Calculated properties

amorphous multicomponent oxide with In, Ga and Zn cations in a mole ratio of 10:1:1, In atom (bonded to 6 O; 3.64 Å from the defect) at interstitial H (charge +1; as a hydroxyl; nearest metals Ga at 2.4 Å, In at 2.6 Å, In at 2.9 Å, In at 3.1 Å and In at 3.3 Å) / HSE06 on r²SCAN geometries (remark: such values missed their lab check, which had only other elements; a learned potential made the glass; includes a lasting rearrangement of the glass) / C_Q(¹¹⁵In) 185 MHz